Calculated properties

Cl at the Σ3 (112)[1-10] symmetric tilt grain boundary in bcc Mo, most stable site, one solute atom per 0.73 nm² by r2SCAN => distance between the chlorine solute and its closest molybdenum neighbor 2.42 Å, net atomic charge of the Cl solute (Bader) -0.80 e, Voronoi volume of the Cl solute 16.1 Å3